Simulation summary

* HfO2(001) (monoclinic, fluorinated, bridging F: 7.6 nm⁻²), surface Hf atom (bonded to 4 O and 2 F, and to S of the adsorbate; 1.0 Å below the adsorbate-free surface's top heavy atom) beside intact adsorbed H2S, surface concentration Γ = 0.95 nm⁻²: HSE06 ΔSCF on r2SCAN+rVV10 geometries (remark: its lab check passed, but had no case like this; one of several forms of this termination; the surface is metastable, as it has a lower form; less sure for a transition metal in a compound) Hf 4f7/2 chemical shift referenced to the substrate's own Hf 4f7/2 line 0.05 eV